{"compound": "rutile NiF2", "method": "PBEsol", "remark": "in its own antiferromagnetic order", "total magnetic moment per atom [μB/atom]": 0.00}
{"compound": "WAl4", "space_group": "Cm", "method": "vdW-DF2", "total magnetic moment per atom [μB/atom]": 0.00}